DFT results

crystal & case & functional & result \\
\hline
[BF$_3$(H$_2$O)](aq) & tetrahedral, singlet & ωB97M-V/SMD//B3LYP-D4 with no outer waters & HOMO eigenvalue -13.288 eV; LUMO energy level (E$_{LUMO}$, potentially a diffuse state) 0.615 eV; solvation energy ΔE$_{solv}$ in implicit solvent -88.0 kJ mol⁻¹; dipole moment 7.54 D \\
aqueous [Pb(C$_3$H$_4$N$_2$)(H$_2$O)$_3$]²⁺ ion & distorted seesaw, singlet, ligand bound by 1 ring N, protonated at ring N; ligand, in any protonation state: imidazole & ωB97M-V/SMD//B3LYP-D4 with no outer waters & HOMO eigenvalue -9.399 eV; LUMO energy level (E$_{LUMO}$, potentially a diffuse state) 0.409 eV; solvation energy ΔE$_{solv}$ in implicit solvent -876.1 kJ mol⁻¹; dipole moment in the center-of-mass frame 8.80 D \\
C$_9$H$_6$NO⁻ dissolved in water & singlet; ligand, in any protonation state: 8-hydroxyquinolinate & ωB97M-V/SMD//B3LYP-D4 with no outer waters & HOMO eigenvalue -7.036 eV; LUMO energy level (E$_{LUMO}$, potentially a diffuse state) 0.799 eV; solvation energy ΔE$_{solv}$ in implicit solvent -272.2 kJ mol⁻¹; dipole moment in the center-of-mass frame 12.51 D \\
[Cr(NH$_3$)$_2$(H$_2$O)$_4$]³⁺ complex in water & octahedral, quartet & ωB97M-V/SMD//B3LYP-D4 with no outer waters & HOMO eigenvalue -12.146 eV; LUMO energy level (E$_{LUMO}$, potentially a diffuse state) -0.262 eV; solvation energy ΔE$_{solv}$ in implicit solvent -1923.1 kJ mol⁻¹; dipole moment in the center-of-mass frame 3.20 D \\
[Co(C$_2$H$_4$NO$_2$)(OH)(H$_2$O)$_3$](aq) & octahedral, quartet, ligand bound by 1 amine N and 1 carboxyl O; ligand, in any protonation state: glycinate & ωB97M-V/SMD//B3LYP-D4 with no outer waters & HOMO eigenvalue -8.900 eV; LUMO energy level (E$_{LUMO}$, potentially a diffuse state) 0.639 eV; solvation energy ΔE$_{solv}$ in implicit solvent -202.1 kJ mol⁻¹; dipole moment 5.56 D \\
dication [Bi(OH)(H₂O)₅]²⁺ in water & pentagonal pyramidal, singlet & ωB97M-V/SMD//B3LYP-D4 with no outer waters & HOMO eigenvalue -11.150 eV; LUMO energy level (E$_{LUMO}$, potentially a diffuse state) 0.528 eV; solvation energy ΔE$_{solv}$ in implicit solvent -963.4 kJ mol⁻¹; dipole moment in the center-of-mass frame 5.68 D \\
aqueous [Ga(CH$_3$O$_3$S)(H$_2$O)$_5$]²⁺ ion & octahedral, singlet, ligand bound by 1 sulfuryl O; ligand, in any protonation state: methanesulfonate & ωB97M-V/SMD//B3LYP-D4 with no outer waters & HOMO eigenvalue -11.219 eV; LUMO energy level (E$_{LUMO}$, potentially a diffuse state) 0.168 eV; solvation energy ΔE$_{solv}$ in implicit solvent -1099.5 kJ mol⁻¹; dipole moment in the center-of-mass frame 27.12 D \\
aqueous Cl⁻ & singlet & ωB97M-V/SMD//B3LYP-D4 with no outer waters & HOMO eigenvalue -8.900 eV; LUMO energy level (E$_{LUMO}$, potentially a diffuse state) 2.170 eV; solvation energy ΔE$_{solv}$ in implicit solvent -269.7 kJ mol⁻¹ \\
aqueous species TiOCl$_3$(H$_2$O)$_2$⁻ & distorted octahedral, singlet & ωB97M-V/SMD//B3LYP-D4 with no outer waters & HOMO eigenvalue -9.823 eV; LUMO energy level (E$_{LUMO}$, potentially a diffuse state) 0.226 eV; solvation energy ΔE$_{solv}$ in implicit solvent -269.1 kJ mol⁻¹; dipole moment in the center-of-mass frame 10.29 D \\
aqueous [SbCl3(OH)2]²⁻ & distorted square pyramidal, singlet & ωB97M-V/SMD//B3LYP-D4 with no outer waters & HOMO eigenvalue -8.367 eV; LUMO energy level (E$_{LUMO}$, potentially a diffuse state) 0.846 eV; solvation energy ΔE$_{solv}$ in implicit solvent -720.2 kJ mol⁻¹; dipole moment in the center-of-mass frame 5.85 D \\
[SbCl$_2$(OH)(H$_2$O)](aq) & seesaw, singlet & ωB97M-V/SMD//B3LYP-D4 with no outer waters & HOMO eigenvalue -9.901 eV; LUMO energy level (E$_{LUMO}$, potentially a diffuse state) 0.371 eV; solvation energy ΔE$_{solv}$ in implicit solvent -85.9 kJ mol⁻¹; dipole moment 8.53 D \\
aqueous [In(HS)(H$_2$O)$_5$]²⁺ ion & distorted octahedral, singlet; ligand, in any protonation state: sulfide & ωB97M-V/SMD//B3LYP-D4 with no outer waters & HOMO eigenvalue -9.534 eV; LUMO energy level (E$_{LUMO}$, potentially a diffuse state) -0.136 eV; solvation energy ΔE$_{solv}$ in implicit solvent -970.1 kJ mol⁻¹; dipole moment in the center-of-mass frame 13.06 D \\
[Sn(C$_3$H$_4$N$_2$)(OH)(H$_2$O)$_2$]+ (solvent: water) & distorted seesaw, singlet, ligand bound by 1 ring N, protonated at ring N; ligand, in any protonation state: pyrazole & ωB97M-V/SMD//B3LYP-D4 with no outer waters & HOMO eigenvalue -9.560 eV; LUMO energy level (E$_{LUMO}$, potentially a diffuse state) 0.622 eV; solvation energy ΔE$_{solv}$ in implicit solvent -263.0 kJ mol⁻¹; dipole moment in the center-of-mass frame 2.79 D \\
hydrated CH$_3$N$_4$⁺ ion in solution & singlet, protonated at ring N ×2; ligand, in any protonation state: tetrazolate & ωB97M-V/SMD//B3LYP-D4 with no outer waters & HOMO eigenvalue -12.755 eV; LUMO energy level (E$_{LUMO}$, potentially a diffuse state) 0.786 eV; solvation energy ΔE$_{solv}$ in implicit solvent -314.4 kJ mol⁻¹; dipole moment in the center-of-mass frame 7.16 D \\
aqueous [Co(C2H3O2)(H2O)5]²⁺ & octahedral, singlet, ligand bound by 1 carboxyl O; ligand, in any protonation state: acetate & ωB97M-V/SMD//B3LYP-D4 with no outer waters & HOMO eigenvalue -10.958 eV; LUMO energy level (E$_{LUMO}$, potentially a diffuse state) -1.095 eV; solvation energy ΔE$_{solv}$ in implicit solvent -965.4 kJ mol⁻¹; dipole moment in the center-of-mass frame 14.52 D \\
[VOF(OH)(H$_2$O)$_3$]+ (solvent: water) & distorted octahedral, singlet & ωB97M-V/SMD//B3LYP-D4 with no outer waters & HOMO eigenvalue -12.195 eV; LUMO energy level (E$_{LUMO}$, potentially a diffuse state) -1.416 eV; solvation energy ΔE$_{solv}$ in implicit solvent -392.2 kJ mol⁻¹; dipole moment in the center-of-mass frame 14.07 D \\